bare m-HfO<sub>2</sub>(001) surface, surface Hf atom (bonded to 4 O, and to Cl of the adsorbate; 0.9 Å below the adsorbate-free surface's top heavy atom) beside intact adsorbed SiMe3Cl, 0.95 nm⁻² coverage
functional: r2SCAN ΔSCF on r2SCAN+rVV10 geometries
remark: its lab check passed, but had no case like this; the surface is metastable, as it has a lower form; at best metastable, as a reacted form is lower; a bond of the surface opens; less sure for a transition metal in a compound
Hf 4f7/2 core-level shift with respect to the substrate line: 0.26 eV
initial-state contribution to the Hf 4f7/2 core-level shift relative to the substrate peak: 0.08 eV
final-state component of the Hf 4f7/2 CLS (referenced to the substrate line): 0.18 eV